First-principles data

We ran r2SCAN+rVV10//rev-vdW-DF2 on the reaction SiBr2CH3* → SiBrCH3* + Br* on Si/Ti-terminated C54-TiSi2(131) (axes a < b < c) (remark: not checked against measurements) and found that its reaction energy (each species adsorbed separately) is -0.38 eV.
When the reaction Rh(MeCp)(chd)* + O* → Rh(cyclo[C(CH2)CHCHCHCH])(chd)* + OH* on Rh(100) (chd: 1,3-cyclohexadiene) is calculated with optB88-vdW//rev-vdW-DF2 (remark: this method puts whole depositions too far uphill; an adsorbed state has a lower form, perhaps behind a barrier; an adsorbate's ring lies on the surface, and has nearly left its metal), the reaction energy (each species adsorbed separately) is -3.11 eV.
We ran r2SCAN+rVV10 on the reaction NMe2* → NMe* + CH3* (ligand's decomposition on a metal; following HNMe2 → NMe2* + H) on bare Pt(111) surface (1.07 nm² cell) (remark: not checked against measurements; its electronic state is in doubt; the initial surface has a lower form) and found that its reaction energy is -0.41 eV and its reaction energy (to the product, at the best site found) is -0.81 eV.
We ran rev-vdW-DF2 on the reaction Ti(CH3CH(CH3)O)4* → Ti(CH3CH(CH3)O)3(CH3C(CH3)O)* + H* on Si/Ti-terminated Ti5Si3(0001) (remark: this method puts whole depositions too far uphill; the program warned about an electronic state) and found that its reaction energy (each species adsorbed separately) is -0.53 eV.
When the reaction CH3CH2I* → CH3CHI* + H* on Ir(111) precovered with 4.8 I per nm² (1.03 nm² cell) is calculated with rev-vdW-DF2 (remark: not checked against measurements; an adsorbed state may be short-lived), the reaction energy (each species adsorbed separately) is 0.15 eV.
We ran RPBE//rev-vdW-DF2 on cleavage of Al(CH₃)I* into Al(CH₃)* + I* on a D0₂₃ ZrAl₃(110) slab terminated by Al (remark: this method puts whole depositions too far uphill) and found that its reaction energy (each species adsorbed separately) is -0.28 eV.
We ran rev-vdW-DF2//r2SCAN+rVV10 on the etch step H(g) → H (on the site's neighbour Si), with the surface's Ge-Si parted (the first reaction of H• near the Si-Si back bond of (*GeH)(*Si)2SiH) on H/Si₀.₅Ge₀.₅(100)-(2×1) at a coverage of one H on each dimer atom (near the site: one Si that starts bonded to Si at 2.35, Ge at 2.38, Ge at 2.40 and Ge at 2.41 Å, 1.22 nm² cell) (remark: not checked against measurements; one random arrangement of the alloy) and found that its reaction energy (from the separated reactants to the product) is -1.35 eV.
When the reaction Sn-O-H* + SiH(NMe2)3 → Sn-O-SiH(NMe2)2* + HNMe2 (next cycle's ligand exchange; following O-H* + SnCl4 → O-SnCl3* + HCl and then O-SnCl3* + H2O → O-SnCl2(OH)* + HCl and then O-SnCl2(OH)* + H2O → O-SnCl(OH)2* + HCl and then O-SnCl(OH)2* + H2O → O-Sn(OH)3* + HCl; the grafted Sn is bonded to one O and one OH of the surface) on hydroxylated α-cristobalite SiO₂(101) (single silanols, 4.9 OH/nm²) (1.63 nm² cell) is calculated with HSE06-D3(BJ)//r2SCAN+rVV10 (remark: not checked against measurements; the starting surface has a lower form), the reaction energy (from the separated reactants to the separated products) is -1.27 eV, the reaction energy (from the separated reactants to the separated products, at the best site found) is -1.36 eV, the reaction energy (from the separated reactants to the adsorbed products, before desorption) is -1.95 eV and the desorption energy of the gaseous product is 0.68 eV.